Simulation summary

Calculations on InAlO₃ in R3m, #160 with LDA (remark: doubtful) yield a harmonic mean of the directional hole effective masses of 1.498 mₑ. With PET-OMat-S (machine-learned potential), we obtain for Be2YN2Cl in P-6m2 (+0.8% biaxial strain in the (0001) plane) a volume of 12 A^3/atom. Calculations on In2GaAl3N6 in Cm (+1.5% biaxial strain in the (001) plane) with PET-MAD-S 1.6 (machine-learned potential) yield a strain energy per atom of 5.571 meV atom⁻¹ and a mean in-plane stress (negative in compression) of 4.794 GPa. Calculations on NiCu₈Sb₃ in I4̄m2, #119 with PBEsol yield a D_calc of 9.236 g/cm3, an average nearest-neighbor distance of 2.676 Å, a cell length a of 3.841 Å, a unit-cell edge length c of 22.72 Å and an average distance from the Sb site to the atoms in its nearest-neighbour shell of 2.819 Å. With optB86b-vdW, we obtain for ordered Zr₀.₅Ti₀.₅N in P2/m, #10 a N(E) within ~0.4 eV of EF of 0.381 states/eV per atom. Calculations on Cs₂LiBiBr₆ in P4/mmm, #123 (on the lattice of Cs2LiBiI6) with PBEsol yield a calculated electronic band gap of 1.0 eV. Calculations on MoMnPb₂Sn₂ in C222, #21 with PBE yield a cell length a of 5.756 Å, a unit-cell parameter b of 9.960 Å and a unit-cell edge length c of 13.95 Å. Calculations on Si3P4 in P31c with PET-MAD-S 1.6 (machine-learned potential) yield a formation energy of 0.0 eV per atom. With r2SCAN, we obtain for SrCu₂As₂ in P3̄m1, #164 (-2.4% biaxial strain in the (0001) plane) a N(E) within ~0.2 eV of EF of 0.536 states/eV per atom, a strain energy per atom of 7.241 meV atom⁻¹ and a mean in-plane stress (negative in compression) of -2.509 GPa. With LAK, we obtain for CoAuSn8 in C222 a calculated electronic band gap of 0.0 eV. With MS2, we obtain for K₅CuSe₃ in P6̄2m, #189 (remark: doubtful: it includes the strain energy of another functional's geometry) a formation energy of -0.9 eV per atom. Calculations on ordered HfS₀.₅Se₁.₅ in P3̄m1, #164 (P-3m1 order with 12% unlike pairs) with PBE+D3(BJ) yield a formation energy of -1.4 eV per atom. With PET-OMat-S+D3(BJ) (machine-learned potential), we obtain for InGaSb2 in P3m1 (+2% biaxial strain in the (0001) plane, other dimensions held) a lowest optical phonon frequency at Γ (imaginary shown as negative) of 29.68 cm⁻¹. Calculations on SrHfNi4Si4 in C2/m (+3% biaxial strain in the (010) plane) with PBEsol yield a largest Hf–ligand distance in the first coordination shell of 3.162 Å and a strain component in the direction normal to (010) of -2.630 %. With GFN1-xTB (tight binding), we obtain for ordered WS₀.₅Se₁.₅ in P2/m, #10 a calculated direct band gap of 1.601 eV. With HSE06, we obtain for CdIn₂Se₂Te₂ in C2, #5 a calculated direct band gap of 1.270 eV.